Task: estimate the r2SCAN+rVV10 result for the reaction O-H* + Zr(MeCp)2Me(OMe) → O-Zr(MeCp)2(OMe)* + CH4 (first ligand exchange) on hydroxylated monoclinic ZrO2(-111), with 4.5 bridging OH per nm² (1.33 nm² cell).
Answer: net Hirshfeld charge on the reacting Zr centre at the saddle point 0.94 e, net Hirshfeld charge on the reacting C centre at the saddle point -0.24 e, highest occupied level of the slab relative to the vacuum level after the reaction and removal of any gaseous product -5.22 eV, slab LUMO energy relative to vacuum after the reaction step (any gaseous product removed) -1.68 eV and change in outward dipole moment per cell from the pre-reaction to the post-reaction surface (any gaseous product removed) 0.51 e Å